Nb<sub>2</sub>Mg<sub>2</sub>O<sub>7</sub> (C2/m, no. 12) by DFT-LDA → calculated band gap 3.3 eV
Ti<sub>2</sub>V<sub>2</sub>O<sub>7</sub> (P-1, no. 2) by HSEsol (remark: doubtful: the run may have ended in a false, metastable or unconverged electronic or spin state) → calculated band gap 1.5 eV
Ag2AuIn (P3m1) by r²SCAN → calculated band gap 0.0 eV
RhPtLaGe<sub>2</sub>, (100)-oriented film, slab thickness of about 8 Å, indexed in the ordered cell, Pt atoms nearest the surface replaced with Ni by r²SCAN → calculated band gap 0.0 eV
In<sub>3</sub>Mg<sub>8</sub> (C2/m, no. 12) by HSE → calculated band gap 0.0 eV
Ag<sub>2</sub>SiS<sub>3</sub> (Cmc2<sub>1</sub>, no. 36) by HSE → calculated band gap 2.4 eV
CdPb<sub>4</sub>S<sub>5</sub> (I4, no. 79) by HISS → calculated band gap 1.7 eV
Mg3RhCu2In3 (P-62m) by HISS → calculated band gap 0.0 eV